Calculated properties

SrNiSn3 (Fmm2) | vdW-DF3-opt1 | density of electronic states g(E) within roughly 0.4 eV on either side of the Fermi level: 0.378 states/eV per atom
zinc blende AlN, at 3 GPa | DD-r2SCANH | computed E_g: 5.5 eV [observed: AlN (zinc blende, F-43m) at ambient pressure: band gap 5.34 eV (indirect)]
trigonal TeS₂ (#164), -3% biaxial strain in the (0001) plane | TPSSh | computed E_g: 1.0 eV
monoclinic Bi₂Pd₈PtNi (#12), at 4.5 GPa | HSE | volume per atom: 16 A^3/atom